First-principles data

HSE06 hybrid DFT gives monoclinic ordered Rb₀.₂₅K₀.₂₅Na₀.₅Mg₀.₂₅Zn₀.₇₅P (Cm) (remark: doubtful: it includes the strain energy of another functional's geometry) an energy relative to the composition-weighted average of K₂Na₂MgZn₃P₄ and Rb₂Na₂MgZn₃P₄ in their Fmm2 forms of 2.635 meV/atom.